First-principles data

r2SCAN meta-GGA run on Co substituting for Mo at the (114)[1-10] symmetric tilt grain boundary in C11b MoSi2, substituting on the most open Mo site, one solute atom per 0.81 nm² (remark: not checked against measurements) finished: segregation energy from a substitutional site in bulk MoSi2 (negative if bound) = -1.74 eV
RPBE run on Mn replacing Si at the coincidence heterointerface of the tetragonal polymorph of MoSi₂, (110) face, and the Ti-terminated (111) face of TiN, A = 0.71 nm² per solute, coincidence lattice of 4:9 surface meshes, azimuthal rotation 0.1°, TiN strained by 0.9% and 0.6% (remark: not checked against measurements; an idealized interface, with no sites tried inside the TiN) finished: segregation energy from a substitutional site in bulk MoSi2 (negative if bound) (most stable site) = -0.56 eV